According to DFT (LDA), triclinic TiTeSe2S2 (P-1) has a mean density of states in a window of roughly ±0.4 eV centred on E_F of 0.318 states/eV per atom.